crystal	symmetry	case	theory	result
monoclinic KAgFe₂Te₄	P2, No. 3	transition: Néel	r2SCAN+rVV10 fit to orders	mean-field T_N from exchange constants fitted to magnetic orderings 1440 K; Weiss temperature θ from a fit to spin-configuration energies -1157 K; magnon bandwidth from energy mapping 258 meV; spin-wave velocity (total-energy mapping) 82.6 km s⁻¹
orthorhombic K₂CrOF₅	Cmcm, No. 63	-	r2SCAN+U fit to orders, mean field	mean-field T_N from exchange constants fitted to magnetic orderings 1 K
monoclinic LiFePO₅	C2/m, No. 12	transition: Néel	r2SCAN+U fit to orders	mean-field T_N from exchange constants fitted to magnetic orderings 212 K; Weiss temperature θ from a fit to spin-configuration energies -212 K; magnon bandwidth from energy mapping 21 meV; spin-wave velocity (total-energy mapping) 8.7 km s⁻¹
K2CoO3	Cmcm	transition: Néel	r2SCAN+U fit to orders, mean field	mean-field T_N from exchange constants fitted to magnetic orderings 147 K
orthorhombic Rb₂Mn₃Te₄	Ibam, No. 72	transition: Néel	r2SCAN+rVV10 fit to orders, mean field	mean-field T_N from exchange constants fitted to magnetic orderings 813 K
cubic TlNiCl₃	Pm-3m, No. 221	transition: Néel	r2SCAN+U+rVV10 fit to orders, mean field	mean-field T_N from exchange constants fitted to magnetic orderings 525 K
orthorhombic TlCrCl₃	C222₁, No. 20	transition: Néel	r2SCAN+U fit to orders	mean-field T_N from exchange constants fitted to magnetic orderings 253 K; Weiss temperature θ from a fit to spin-configuration energies 193 K; magnon bandwidth from energy mapping 66 meV; spin-wave velocity (total-energy mapping) 4.9 km s⁻¹
monoclinic Li₂Fe₃RuO₈	Cc, No. 9	transition: Néel	r2SCAN+U fit to orders	mean-field T_N from exchange constants fitted to magnetic orderings 376 K; Weiss temperature θ from a fit to spin-configuration energies -595 K
Co2CrCl6	Pnnm	transition: Néel	r2SCAN+U+rVV10 fit to orders	mean-field T_N from exchange constants fitted to magnetic orderings 168 K; Weiss temperature θ from a fit to spin-configuration energies -174 K; magnon bandwidth from energy mapping 28 meV; spin-wave velocity (total-energy mapping) 12.2 km s⁻¹
rhombohedral TlFeF₆	R-3, No. 148	transition: Néel	r2SCAN+U fit to orders	mean-field T_N from exchange constants fitted to magnetic orderings 18 K; Weiss temperature θ from a fit to spin-configuration energies -44 K; magnon bandwidth from energy mapping 3 meV; spin-wave velocity (total-energy mapping) 2.0 km s⁻¹
CsCrWCl6	Cm	transition: Néel	r2SCAN+U+rVV10 fit to orders, mean field	mean-field T_N from exchange constants fitted to magnetic orderings 492 K
tetragonal Tl₂MnPdF₆	P4/mmm, No. 123	-	r2SCAN+U fit to orders	mean-field T_N from exchange constants fitted to magnetic orderings 1054 K
tetragonal ZnMn₂O₃	P-4m2, No. 115	transition: Néel	r2SCAN fit to orders, mean field	mean-field T_N from exchange constants fitted to magnetic orderings 659 K
orthorhombic MnCl₂ (manganese chloride)	Pnnm, No. 58	transition: Néel	r2SCAN+U+rVV10 fit to orders, mean field	mean-field T_N from exchange constants fitted to magnetic orderings 137 K
monoclinic NiFeSe₄	P2₁/c, No. 14	transition: Néel	r2SCAN fit to orders	mean-field T_N from exchange constants fitted to magnetic orderings 630 K; Weiss temperature θ from a fit to spin-configuration energies -6 K; magnon bandwidth from energy mapping 216 meV; spin-wave velocity (total-energy mapping) 81.5 km s⁻¹
orthorhombic LaFeO3	Pnma	transition: Néel	r2SCAN+U fit to orders, mean field	mean-field T_N from exchange constants fitted to magnetic orderings 888 K